First-principles data

Formula  Symmetry  System  Functional  Remark  Result
ordered Hf0.5Zr0.5N  Pm  substitutional carbon impurity at the nitrogen site (site 1 of 6), 1/12 substitution  DFT (r2SCAN)  doubtful  substitutional energy 1.19 eV
GaLuO3  Cm  -  WC  doubtful  hole effective mass (harmonic mean over directions) 1.211 m0